First-principles data

SiOCH, modeled as methylated amorphous SiO2 with 2.8 Si-CH3 and 1.4 OH per nm², hexamethyldisilazane adsorbed, 1.45 nm² cell / rev-vdW-DF2//r2SCAN+rVV10 (remark: not checked against measurements; one patch of a glass that a learned potential made; the slab may have a lower form) / ΔE_ads for the molecularly adsorbed state (negative = stable): -0.95 eV